Simulation summary

With DFT (r2SCAN), we obtain for a tetragonal Cu₄Pd₈Sr(101) slab in I4/mmm, no. 139 a specific surface energy of 1.50 J/m^2. With DFT (r2SCAN), we obtain for tetragonal HgBeGe₂As₄ in I4̄, no. 82 a κ_lat along the a axis at 300 K from the phonon Boltzmann equation in r2SCAN of 6.92 W/mK, a κph(300 K) parallel to b from the Peierls–Boltzmann equation at the r²SCAN level of 6.92 W/mK, a lattice thermal conductivity along [001] at 300 K obtained by solving the BTE with r2SCAN force constants of 5.38 W/mK, a r2SCAN BTE mean free path Λ50 at 50% thermal conductivity accumulation at 300 K of 138.1 nm, a mean κ_lat at 300 K with no phonon–isotope scattering (r2SCAN phonon BTE) of 6.54 W/mK and a 4-phonon to total scattering rate ratio for heat-carrying modes (phonon BTE, r2SCAN, 300 K) of 14.8 %. Calculations on monoclinic Bi₂Ba₅O₂ in Cc, no. 9 with HSEsol yield a computed E_gap of 1.27 eV. With DFT (r2SCAN), we obtain for cubic Zn₄Ni₄Sr₃ in I4̄3m, no. 217 an average volume per atom of 19.4 A^3/atom. Calculations on rock-salt ZrN in Fm-3m with DFT (r2SCAN) yield a density of 7.25 g/cm^3, an energy above the convex hull of competing phases of 16 meV/atom, a cohesive energy (E_coh) of 7.17 eV/atom and a DOS at the Fermi level of 0.32 per eV per atom. Experimentally, it has a density of 7.32 g/cm³ (cubic, 293 K) and a cohesive energy of 335 kcal/mol. Calculations on Y2O2(O2) in P-3m1 with hybrid DFT (HSE06) yield a computed E_gap of 4.80 eV. With DFT (r2SCAN), we obtain for orthorhombic Mg₂BaS₃ in Immm, no. 71 a largest eigenvalue of κ_lat (r2SCAN, phonon BTE, T = 300 K) of 4.21 W/mK. With r2SCAN+rVV10, we obtain for monoclinic Zr₄AsTe₅ in C2/m, no. 12 a total magnetic moment per atom of 0.00 μB per atom. Calculations on Y2BeO4 in Pnma with DD-RSH-CAM with spin-orbit coupling yield a computed difference between the lowest direct and fundamental band gaps (E_dir − Eg) in DD-RSH-CAM of 0.00 eV. With DFT (r2SCAN), we obtain for tetragonal ZnCdS₂ in P4̄m2, no. 115 a density of 4.51 g/cm^3, an energy above the convex hull of competing phases of 19 meV/atom and a cohesive energy (E_coh) of 2.98 eV/atom. Calculations on melilite-type V₂CoK₂O₇ with Boltzmann equation in r2SCAN+U (remark: without scattering by spins) yield a ratio of maximum to minimum directional lattice thermal conductivity at 300 K from the Boltzmann transport equation with r2SCAN+U of 2.12, a lowest directional κL at 300 K (r2SCAN+U, phonon BTE) of 0.60 W/mK, an orientation-averaged phonon thermal conductivity at T = 300 K from r²SCAN+U Boltzmann transport calculations of 1.05 W/mK and a mean phonon thermal conductivity κph at 300 K and 20 nm grain size calculated using r2SCAN with a Hubbard U correction of 0.786 W/mK. With DFT (r2SCAN), we obtain for rhombohedral In₃S₄ in R3̄m, no. 166 a polarization-dependent reflectance difference (633 nm) of 26 points. With an optimally tuned hybrid (PBE-based, with a spin-orbit correction), we obtain for SrBi2O4 in C2/m a computed direct–fundamental bandgap difference (optimally tuned hybrid functional) of 0.10 eV. Calculations on rhombohedral MnMgBi₂O₆ in R3, no. 146 with r2SCAN+U yield a computed E_gap of 1.97 eV. With DFT (r2SCAN), we obtain for Y4NiS3 in R-3m a G-modulus of 43 GPa and an elastic modulus of 109 GPa. Calculations on tetragonal Co₄Tc₃Si in I4/mmm, no. 139 with DFT (r2SCAN) yield a maximum magnetic moment on an individual atom of 1.59 Bohr magnetons, a net magnetization of 0.00 T, a spin polarization ratio at the Fermi energy (absolute value) of 0.00 % and an E(lowest non-FM order) − E(FM) of -15 meV per magnetic atom. Calculations on orthorhombic CdMg₃O₄ in Cmmm, no. 65 (carriers: electrons) with a model fitted to full electron-phonon transport (PBEsol, on bands fitted to HSE06's) yield a maximum n-type power factor (direction-averaged, from a model fitted to full matrix elements) of 4.0 μW/(cm K²). Calculations on an orthorhombic Ti₂CdO₅(001) slab in Cmcm, no. 63 with DFT (r2SCAN) yield a specific surface energy of 0.72 J/m^2. Calculations on tetragonal Al₄Co₅Ge in P4/mmm, no. 123 with DFT (PBEsol) yield a density of 6.95 g/cm^3, an energy above the convex hull of competing phases of 34 meV/atom and a DOS at the Fermi level of 0.47 per eV per atom. Calculations on YAgGa in C2/m with DFT (r2SCAN) yield a ΔHf of -0.54 eV/atom. Calculations on tetragonal In₄CuAg₃Te₈ in P4̄, no. 81 with perturbation theory (r2SCAN) yield an electronic dielectric constant supplied to AMSET of 10.4. With DFT (r2SCAN), we obtain for B2 IrSc a B0 of 181 GPa. Calculations on orthorhombic Au₃Sr₂Sb in Fmmm, no. 69 with G₀W₀@r2SCAN yield a G0W0 quasiparticle lifetime of electrons 2 eV above the Fermi level of 7.7 fs, a mean free path for inelastic scattering of 2 eV electrons at the G0W0 level of 3.3 nm, a mean free path for inelastic scattering of 5 eV electrons at the G0W0 level of 0.9 nm, a τh at 2 eV (G₀W₀) of 4.9 fs and an inelastic mean free path (IMFP) of 2 eV holes from G₀W₀ of 2.7 nm. With Boltzmann equation in r2SCAN+rVV10, we obtain for Cu2HgGeTe2Se2 in C2 a r2SCAN BTE coherent share of κ_lat at 300 K of 4.78 % and a mean relative spectral width of the phonon modes at 300 K from Boltzmann transport theory at the r²SCAN level of 3.03 %.